Calculated properties

Formula, Space group, System, Theory, Fraction of the mode's kinetic energy localized on the defect's Li atom, Fraction of the mode's kinetic energy on a Ga atom 2.32 Å from the defect's Li atom (larger fraction of 2 such atoms), Lower of the kinetic energy distribution (KED) fractions for the 2 gallium atoms 2.32 Å from the defect's lithium, Fraction of the mode's kinetic energy on a Ga atom 2.31 Å from the defect's Li atom, Angle between the c axis and the displacement of the defect Li atom [°]
wurtzite GaN, "P6_3mc, No. 186", "Li at an interstitial site (Li_i), charge +1, C3v symmetry, local vibrational mode: the 2nd highest of 2, in a phonon gap", DFT-r2SCAN, 0.78, 0.03, 0.03, 0.02, 2